First-principles data

crystal  space group  functional  remark  formation energy [eV/atom]  measured
RbSnTe2  I4/mcm  vdW-DF-cx  -  -0.7  -
Ni3In2  No. 164  PBEsol  -  0.0  -
NiPd3InSn  No. 156  HSE06  doubtful: it includes the strain energy of another functional's geometry  -0.5  -
Cu2Ag6In  No. 71  SevenNet-l3i5 (machine-learned potential)  -  0.0  -
ZrMoSnSe6  No. 156  MACE-MPA-0 (machine-learned potential)  doubtful: it includes the strain energy of another functional's geometry  -0.6  -
zirconium nitride  No. 194  PET-OMat-S (machine-learned potential)  -  -1.7  ZrN (rock-salt, Fm-3m): formation enthalpy = -88 kcal/mol, or -1.91 eV/atom (298 K)
FeCo2B  No. 62  r2SCAN  doubtful: it includes the strain energy of another functional's geometry  -0.2  -
Ti3RuZn2  No. 123  r2SCAN  -  -0.4  -
V3Al  No. 123  r2SCAN  -  -0.2  -
NbPt2  No. 227  PBEsol  -  -0.3  -
Y2ScAlO6  No. 12  r2SCAN  -  -3.7  -
ordered In0.875Al0.125As  No. 38  PET-MAD-S 1.6 (machine-learned potential)  -  -0.4  -
In6NSb5  No. 25  PBEsol  -  0.1  -
Pb4SeSTe2  I-4  MS1  doubtful: it includes the strain energy of another functional's geometry  -0.2  -
Ca6NAsBi2  No. 225  PBEsol  -  -1.0  -
Hf2CoCu3Al2  No. 156  r2SCAN  -  -0.4  -